formula	space group	method	mean distance from the S site to its 3 nearest neighbours [Å]
Sn3GeS4	Pm, monoclinic	r2SCAN+rVV10	2.590
TiZrS4	P2/m, monoclinic	rVV10	2.519
Ti2SnS6	C2/m, monoclinic	r2SCAN+rVV10	2.478
Ag4KCsRb2S4	C2/m, monoclinic	HSE	2.543
NbS2	C2/m, monoclinic	r2SCAN+D3(BJ)	2.473